DFT-r2SCAN run on RbHgBiBr6 (No. 149), (11-20) surface plane, 11.0 Å slab (remark: doubtful: the cells may differ in a second way, such as a distortion that only some of them made, so their differences needn't come from the stated change) finished: surface energy = 0.11 J/m2
HSE12s run on CaMg5Cu2 (No. 71) finished: density of electronic states g(E) within roughly 0.2 eV on either side of the Fermi level = 0.407 states/eV per atom
PBEsol+DMFT run on Ti3HfCN3 (No. 221) finished: maximum dynamically screened moment of a d shell in the paramagnetic state = 0.077 Bohr magnetons, highest instantaneous on-site magnetic moment of the d electrons = 1.456 Bohr magnetons
DFT-PBEsol run on ZnSi2O5 (No. 63), (0 0 1) surface plane, 14.6 Å slab finished: surface energy = 0.89 J/m2